DFT results

When tetragonal TaIrGa₅ (space group P4/mmm, tetragonal) is calculated with HSE06 hybrid DFT, the mean atomic volume is 16 Å³/atom.
We ran r2SCAN meta-GGA on monoclinic InAl₃Ga₃P₄Sb₃ (space group Cm, monoclinic) ((001) in-plane biaxial strain of -1.5%) and found that its mean atomic volume is 24 Å³/atom.
We ran DFT (PBEsol) on orthorhombic Al₅AsSb₄ (space group Imm2, orthorhombic) (under 1 GPa pressure) and found that its mean atomic volume is 27 Å³/atom.
When tetragonal MgZnTe₂ (space group I-42d, tetragonal) is calculated with DFT-LDA, the mean atomic volume is 29 Å³/atom.
We ran r2SCAN meta-GGA on hexagonal HfTa₂ (space group P-62m, hexagonal) and found that its mean atomic volume is 20 Å³/atom.
We ran rVV10 on orthorhombic LaIBr₂ (space group Cmc2₁, orthorhombic) and found that its mean atomic volume is 35 Å³/atom.
We ran PET-OMat-S (machine-learned potential) on hexagonal Nb₄ZnAlN₂ (space group P-6m2, hexagonal) (remark: doubtful: it relaxed to a cell whose proportions differ from the given one's by over 8%) and found that its mean atomic volume is 15 Å³/atom.
When tetragonal Cu₂GaBTe₄ (space group I-4, tetragonal) is calculated with r2SCAN meta-GGA, the mean atomic volume is 24 Å³/atom.